r²SCAN gives Ge4SSeTe2 (P4/mmm) a lattice parameter a of 4.078 Å, a c-axis length of 11.53 Å, a calculated density of 5.690 g/cm3 and an average nearest-neighbor distance of 2.837 Å. HSE06 predicts that LuNiSi (I41md) (remark: without LO-TO splitting) has a maximum zone-center phonon frequency (no LO-TO splitting) of 391 cm^-1.